Simulation summary

Compound, Case, Theory, Remark, Result
bare tungsten(110), "reaction HfCp(OMe)3 → Hf(C5H5)(OMe)2* + OMe* (HfCp(OMe)3 = (cyclopentadienyl)trimethoxohafnium), simulation cell cross-section 1.13 nm²", RPBE//r2SCAN+rVV10, not checked against measurements, reaction energy from the separated reactants to the adsorbed products -0.92 eV
CNC(CH2)NC(a) → CH2CNC(a) + CN(a) on the cobalt (0001) surface, -, r2SCAN+rVV10//rev-vdW-DF2, not checked against measurements, ΔE of reaction with adsorbates at infinite separation 0.17 eV